Calculated properties

* Sr3CoC3N3 (P6_3/m, No. 176): PBEsol V/N 17.2 Å^3/atom
* (100)-oriented Sb4SeTe5 surface (Imm2, No. 44), 8.7 Å thick layer: AM05 calculated E_gap 0.00 eV
* Ti3AgS6 (P-31c, No. 163), neutral Ag-on-Ti antisite (Ag_Ti) (site 1 of 2), 40 atoms per supercell: r²SCAN average outward displacement of the defect's nearest neighbors 0.121 angstrom, maximum displacement of a host atom from its unrelaxed position 0.128 angstrom
* Cd3HgS3Se (Amm2, No. 38): PBEsol lattice constant a 4.176 angstrom, cell parameter along the b axis 8.346 angstrom, unit-cell edge length c 11.79 angstrom